Zn3Se2Te (Imm2), (001) in-plane biaxial strain of +3% | SevenNet-l3i5+D3(BJ) (machine-learned potential) | energy relative to the unstrained structure 6.332 meV atom⁻¹ | average in-plane normal stress (+ tensile, − compressive) 1.380 GPa
hafnon (hafnium silicate), uniaxial strain ∥ [110]: -3%, transverse dimensions constant | DFT-PBEsol | energy relative to the unstrained structure 9.512 meV atom⁻¹ | uniaxial stress (tension positive) -9.671 GPa
open-framework Si (Si24) (Cmcm), +1.12% shear strain between [010] and [001] | DFT-PBEsol | energy relative to the unstrained structure 0.283 meV atom⁻¹ | shearing stress 0.376 GPa
AgTi2 (I4/mmm), uniaxial [100] strain of +2% | EAM (force field) | energy relative to the unstrained structure 1.933 meV atom⁻¹ | uniaxial stress (tension positive) 1.539 GPa
SnAl2ZnO6 (P-3m1), (0001) in-plane biaxial strain of +2.4% | r2SCAN+D3(BJ) | energy relative to the unstrained structure 12.66 meV atom⁻¹ | average in-plane normal stress (+ tensile, − compressive) 7.054 GPa
monoclinic indium niobate, +3% shear deformation between [100] and [010] | DFT-PBEsol | energy relative to the unstrained structure 1.972 meV atom⁻¹ | shearing stress 1.752 GPa
Ga3InNP2As (Pmm2), biaxially strained by +3% in the (001) plane, cell otherwise fixed | DFT (LDA) | energy relative to the unstrained structure 21.01 meV atom⁻¹ | average in-plane normal stress (+ tensile, − compressive) 5.511 GPa
MgV2S6 (C2/m), +3% biaxial strain in the (001) plane | DFT-r2SCAN | energy relative to the unstrained structure 7.497 meV atom⁻¹ | average in-plane normal stress (+ tensile, − compressive) 1.663 GPa
AlLaSeS (Pm), (001) in-plane biaxial strain of -0.8% | DFT (LDA) | energy relative to the unstrained structure 1.255 meV atom⁻¹ | average in-plane normal stress (+ tensile, − compressive) -1.118 GPa
ScIn2N3 (P-3m1), -1.5% biaxial strain in the (0001) plane | SOGGA | energy relative to the unstrained structure 7.690 meV atom⁻¹ | average in-plane normal stress (+ tensile, − compressive) -6.758 GPa
Pt2BaAs (I-42d), uniaxial [110] strain of -3% | PET-OMat-S (machine-learned potential) | energy relative to the unstrained structure 2.026 meV atom⁻¹ | uniaxial stress (tension positive) -0.760 GPa
CsCl-type potassium hydride (Pm-3m), (001) in-plane biaxial strain of -2.4% | PET-OMat-S+D3(BJ) (machine-learned potential) | energy relative to the unstrained structure 3.923 meV atom⁻¹ | average in-plane normal stress (+ tensile, − compressive) -1.499 GPa
KSeO2F (P21/m), +1.6% uniaxial strain along [100] | MACE-MPA-0 (machine-learned potential) | energy relative to the unstrained structure 0.536 meV atom⁻¹ | uniaxial stress (tension positive) 0.522 GPa
TaNi5 (Cmmm), -0.75% biaxial strain in the (001) plane | EAM (force field) | energy relative to the unstrained structure 1.054 meV atom⁻¹ | average in-plane normal stress (+ tensile, − compressive) -1.974 GPa
Cu5Au3 (Cmmm), biaxially strained by +2.4% in the (001) plane, cell otherwise fixed | EAM (force field) | energy relative to the unstrained structure 19.67 meV atom⁻¹ | average in-plane normal stress (+ tensile, − compressive) 9.032 GPa
Ga2In2Se3Te (Cm), (100) in-plane biaxial strain of -1% | rVV10 | energy relative to the unstrained structure 1.412 meV atom⁻¹ | average in-plane normal stress (+ tensile, − compressive) -0.769 GPa
LiIBr2 (P63/mmc), uniaxial [1-100] strain of -1% | DFT-r2SCAN | energy relative to the unstrained structure 0.188 meV atom⁻¹ | uniaxial stress (tension positive) -0.193 GPa
B2Al4AsSb5 (P3m1), +6.75% shear strain between [0001] and [1-100] | PET-OMAD-S (machine-learned potential) | energy relative to the unstrained structure 8.759 meV atom⁻¹ | shearing stress 1.659 GPa
delafossite CuAlO2 (R-3m), -2% uniaxial strain along [0001] | DFT-PBEsol | energy relative to the unstrained structure 6.941 meV atom⁻¹ | uniaxial stress (tension positive) -11.02 GPa
Ag2CdGeSe3Te (Cm), +0.8% biaxial strain in the (010) plane | vdW-DF2 | energy relative to the unstrained structure 0.703 meV atom⁻¹ | average in-plane normal stress (+ tensile, − compressive) 0.446 GPa
cubic spinel cadmium indate, (110) in-plane biaxial strain of -1% | DFT-PBEsol | energy relative to the unstrained structure 1.823 meV atom⁻¹ | average in-plane normal stress (+ tensile, − compressive) -2.103 GPa
SnScIO6 (P312), (0001) in-plane biaxial strain of +1.2% | DFT-r2SCAN | energy relative to the unstrained structure 3.071 meV atom⁻¹ | average in-plane normal stress (+ tensile, − compressive) 2.884 GPa
wurtzite ZnTe (P63mc), +3% biaxial strain in the (11-20) plane | WC | energy relative to the unstrained structure 13.77 meV atom⁻¹ | average in-plane normal stress (+ tensile, − compressive) 2.779 GPa
RbCs3Br4 (Cmmm), uniaxial [001] strain of +3% | DFT-PBEsol | energy relative to the unstrained structure 1.347 meV atom⁻¹ | uniaxial stress (tension positive) 0.327 GPa